Simulation summary

AcInF6 (space group Fm-3m) was studied in r2SCAN+SOC, where its valence-band spin splitting Δv equals 0.00 meV, its α (VB spin splitting) equals 0.00 eV Å, its conduction band spin-splitting energy equals 0.00 meV and its conduction-band spin-splitting coefficient α equals 0.00 eV Å.
SrLaAgS3 (space group Cmcm) was studied in r2SCAN+SOC, where its valence-band spin splitting Δv equals 0.00 meV, its α (VB spin splitting) equals 0.00 eV Å, its conduction band spin-splitting energy equals 0.00 meV and its conduction-band spin-splitting coefficient α equals 0.00 eV Å.
Within r2SCAN+SOC, C14H16N6O2 (space group Cc) is found to have a valence-band spin splitting Δv of 0.00 meV and a conduction band spin-splitting energy of 0.00 meV.
Within r2SCAN+SOC, C2H5ClZn (space group Pbca) is found to have a valence-band spin splitting Δv of 0.00 meV, an α (VB spin splitting) of 0.00 eV Å, a conduction band spin-splitting energy of 0.00 meV and a conduction-band spin-splitting coefficient α of 0.00 eV Å.
Within r2SCAN+SOC, BaHgSbH (space group P3m1) is found to have a valence-band spin splitting Δv of 0.00 meV, an α (VB spin splitting) of 0.14 eV Å, a conduction band spin-splitting energy of 9 meV and a conduction-band spin-splitting coefficient α of 1.7 eV Å.
Within r2SCAN+SOC, Sr2ZnTeO6 (space group C2/m) is found to have a valence-band spin splitting Δv of 0.00 meV, an α (VB spin splitting) of 0.00 eV Å, a conduction band spin-splitting energy of 0.00 meV and a conduction-band spin-splitting coefficient α of 0.00 eV Å.
Within r2SCAN+SOC, WN2 (space group P6422) is found to have a valence-band spin splitting Δv of 14 meV, a conduction band spin-splitting energy of 11 meV and a conduction-band spin-splitting coefficient α of 0.43 eV Å.
Within r2SCAN+SOC, Ba3P6O6N8 (space group P-3) is found to have a valence-band spin splitting Δv of 0.00 meV, an α (VB spin splitting) of 0.00 eV Å, a conduction band spin-splitting energy of 0.00 meV and a conduction-band spin-splitting coefficient α of 0.00 eV Å.